Q: What does optB88-vdW//r2SCAN+rVV10 give for the reaction HfCl4 → HfCl3* + Cl* at a full inhibitor layer of aniline (bound by aniline → C6H6N* + H*; 4.5 per nm²), less one molecule per cell, on clean (001) surface of C54-TiSi₂ (1.57 nm² supercell) (remark: not checked against measurements; from a constrained structure, not a true saddle; the inhibitors move aside, over an unknown barrier; the slab has a lower form; the top may be a constrained point on the way into the layer)?
A: The transition-state energy (relative to the separated reactants) is -0.04 eV and the shift of the transition-state energy by the inhibitor (inhibited less uninhibited surface, each at its best site) is 3.17 eV.

Task: estimate the PBEsol on rescaled r2SCAN geometries result for an added hydrogen atom in amorphous W₂N (ensemble average over cells, no zero-point contribution) (remark: not checked against measurements; the glass itself settled at a site, which makes this unsure; for H in metallic glasses such barriers are mostly above the measured ones; a learned potential made the glass).
Answer: activation energy of diffusion 1.04 eV

Task: estimate the optB88-vdW//rev-vdW-DF2 result for the AlI₂ + CuCl → AlClI₂ + Cu reaction with all species adsorbed on Al-terminated θ-CuAl₂(001) (remark: this method puts whole depositions too far uphill; the surface itself rearranges).
Answer: reaction energy (each species adsorbed separately) 0.00 eV

Task: estimate the r2SCAN-D4//PBE0-D3(BJ) result for the gas-phase reaction In(NHtBu)3 → In(NHtBu)2 + NHtBu (remark: not checked against measurements).
Answer: bond dissociation enthalpy at 298 K 237.4 kJ/mol

Q: What does r²SCAN give for gadolinium at the aluminum position in α-Al₂O₃ (zero net charge)?
A: The on-site force constant of Gd (softest direction) is 15.9 eV/Å², the on-site force constant of Gd (intermediate direction) is 35.2 eV/Å² and the on-site force constant of Gd (stiffest direction) is 35.2 eV/Å².

Q: What does r2SCAN+rVV10 give for one Al atom on suspended single-layer 1H-WS₂ with a vacancy cluster of one W plus its six nearest-neighbour S atoms (remark: not checked against measurements; the empty opening is metastable; the atom falls into the opening, which then holds it; leaving the opening costs more)?
A: The barrier to pass through the sheet from where it lands is 0.00 eV.

Task: estimate the transition-state theory on HSE06-D3(BJ)//r2SCAN+rVV10 with a ωB97M-V cluster correction result for the etch step (*O)3Si(OH) + H2O(g) + NH3(g) → (*O)2Si(OH)2 + *OH + NH3(g) (H2O breaking the Si-O back bond, with NH3 as the proton's relay) on α-cristobalite SiO₂(101) at a single-silanol coverage of 4.9 groups/nm² (1.63 nm² surface cell) (remark: r2SCAN+rVV10 missed its lab check on barriers; the products lie above the transition state).
Answer: log10 of the rate constant of crossing the barrier in s⁻¹ (from the adsorbed state, 25 °C) -7.3, log10 of the rate constant of crossing the barrier in s⁻¹ (from the adsorbed state, 250 °C) 0.6 and log10 of the rate constant of crossing the barrier in s⁻¹ (from the adsorbed state, 600 °C) 4.8

Q: What does HSE give for interstitial vanadium (V, which isn't a vacancy) in diamond cubic Si (Fd-3m) (charge +1, spin 2, about D2d symmetry, nucleus: Si with 4 Si at 2.33 to 2.35 Å, 4.81 Å from the atom with the most spin, mean of 4 alike) (remark: the ground state is unsure)?
A: The net spin on the atom (in its Voronoi cell) is 0.013 electrons, the net s spin on the atom (in its PAW sphere) is 0.002 electrons, the net p spin on the atom (in its PAW sphere) is -0.001 electrons and the net d spin on the atom (in its PAW sphere) is 0.002 electrons.